First-principles data

- hydroxylated (-111) surface of monoclinic ZrO2 with 4.5 bridging OH groups per nm², surface Zr atom (bonded to 6 O; 1.4 Å below the adsorbate-free surface's top heavy atom) beside reacted SiMe3Cl (split into C3H9Si (on O) and Cl (on Zr)), coverage 0.75 per nm²: PBEsol ΔSCF on r²SCAN+rVV10 geometries (remark: its lab check passed, but had no case like this; its calibration, in a metal, may not carry over; other products may be lower; less sure for a transition metal in a compound) Zr 3d5/2 core ionization energy (relative to the vacuum level of the surface with no adsorbate, calibrated using one experimental peak) 186.12 eV
- gaseous tetraisopropoxozirconium (Zr(OiPr)4), Zr atom (bonded to 4 O), isolated molecule: r²SCAN ΔSCF on r²SCAN+rVV10 geometries (remark: its lab check passed, but lacked some of these elements; its calibration, in a metal, may not carry over; less sure for a transition metal in a compound) binding energy Eb of the zirconium 3d5/2 level with respect to the vacuum level on a scale anchored to one measured peak 186.58 eV